fluorinated wurtzite ZnO(10-10), with 11.9 F per nm², surface Zn atom (bonded to O and 2 F, and to F of the adsorbate; 1.2 Å below the adsorbate-free surface's top heavy atom) beside intact adsorbed MoF6, coverage 0.75 per nm² by PBEsol ΔSCF on r²SCAN+rVV10 geometries (remark: its lab check passed, but had no case like this; the surface is metastable, as it has a lower form; partly dissociated, with a bond stretched by over 18%; its calibration, in a metal, may not carry over; at best metastable, as a reacted form is lower; a bond of the surface opens) => Zn 2p3/2 core ionization energy (relative to the vacuum level of the surface with no adsorbate, calibrated using one experimental peak) 1028.07 eV